Simulation summary

When Sr₃Al₂S₆ (I4/mmm, no. 139) is calculated with HSE06, the calculated smallest direct gap is 1.768 eV and the hole mass (harmonic mean over directions) is 0.494 m_e.

When TaVIr10 (C2/m) is calculated with PET-OMat-S (machine-learned potential), the transverse speed of sound in a polycrystal is 3.078 km/s and the elastic Debye temperature is 416.1 K.

When BiTaSe4 (I41/a) is calculated with r2SCAN+D3(BJ)-ATM (remark: doubtful), the mean electronic relative permittivity is 16.25 and the long-wavelength refractive index (mean over directions) is 4.031.

We ran r2SCAN on TiW₅Sb₂ (P4̄m2, no. 115) and found that its resistivity from phonons at 300 K (in the basal plane) is 22.76 μΩ cm, its resistivity from phonons at 300 K (along c) is 28.39 μΩ cm, its electron-phonon coupling constant λ is 0.562 and its electrons' mean free path at 300 K is 4.803 nm.

We ran PBEsol+D3(BJ) on bromine pentafluoride (Cmc2₁, no. 36) (under 4.5 GPa pressure) and found that its lowest optical phonon at the zone centre (negative if imaginary) is -80.84 cm⁻¹.

We ran TASK on Ag₂ZnPbS₂Te₂ (Fmm2, no. 42) and found that its density of states within about 0.2 eV of the Fermi level is 0.274 states/eV per atom.

We ran PBEsol on Pt₄GaAl₃ (P4/mmm, no. 123) and found that its calculated band gap is 0.00 eV.

When Mo₃WSSe₇ (Pm, no. 6) is calculated with LDA, the calculated smallest direct gap is 1.124 eV.

We ran BEEF-vdW on WSTe (R3m, no. 160) ((0001) biaxial strain, ε = +2%) and found that its energy relative to the unstrained cell is 10.20 meV/atom and its mean in-plane stress, positive in tension is 3.479 GPa.

We ran PBEsol on Y₂ErAuZn₂ (P3̄m1, no. 164) and found that its density is 8.500 g/cm³, its mean distance to the nearest neighbour is 2.992 Å, its lattice constant a is 4.981 Å, its lattice constant c is 6.117 Å and its mean distance from the Er site to its 8 nearest neighbours is 3.034 Å.

We ran HISS on PbNbP₂O₈ (C2/m, no. 12) (fixed BaNbP₂O₈ cell) (remark: doubtful: a missing or small moment may come from starting with too little spin, or none) and found that its calculated band gap is 0.00 eV.

We ran HSE06 on H₄SnNI₃ (R3, no. 146) and found that its energy of formation is -0.54 eV/atom.

When B4P2AsSb (R3m) (at 12 GPa) is calculated with PBEsol (remark: doubtful: the gap is so narrow that the bands may be crossed or inverted), the calculated band gap is 0.07 eV.

We ran PBEsol on Hg₂Cd₃S₄Se (R3m, no. 160) and found that its lowest optical phonon at the zone centre (negative if imaginary) is 20.71 cm⁻¹.

When In₂AlP₂As (I4̄m2, no. 119) is calculated with PBEsol, the lowest optical phonon at the zone centre (negative if imaginary) is 53.42 cm⁻¹.

When B₃AlP₂Sb₂ (P3m1, no. 156) is calculated with r2SCAN, the energy of formation is 0.14 eV/atom.

When NbPdSi (I4mm, no. 107) is calculated with r2SCAN, the energy of formation is -0.41 eV/atom.

When LiFeF4 (Cmmm) (-0.8% uniaxial strain along [100]) is calculated with HSE06, the highest zone-centre vibration of the computed cell is 557.0 cm⁻¹, the largest spin moment on one atom is 4.220 μB, the energy relative to the unstrained cell is 0.377 meV/atom and the uniaxial stress, positive in tension is -1.368 GPa.

We ran PBEsol on NbRh₃In₂ (P4/mmm, no. 123) and found that its calculated band gap is 0.00 eV.

We ran r2SCAN+D3(BJ) on PdPt₃S₈ (P3̄m1, no. 164) and found that its density is 7.132 g/cm³, its mean distance to the nearest neighbour is 2.386 Å, its lattice constant a is 7.097 Å, its lattice constant c is 5.061 Å, its mean distance from Pd to its 6 nearest neighbours is 2.393 Å and its mean distance from Pt to its 6 nearest neighbours is 2.386 Å.

We ran DD-RSH-CAM on NaAgSe (Cmme, no. 67) (fixed NaAgS cell) and found that its calculated band gap is 3.53 eV.

When PdAgZn (I4mm) is calculated with r2SCAN (remark: doubtful), the mean Fermi velocity is 9.456 10⁵ m/s.

We ran PBEsol on Na₃Ag₃Sb₂ (R3̄m, no. 166) (+2% uniaxial deformation along [0001]) and found that its volume is 25.3 Å³/atom.

When Ga3SbN3As (P3m1) (on the lattice of Ga3AlN3As) is calculated with PBEsol, the calculated band gap is 0.00 eV.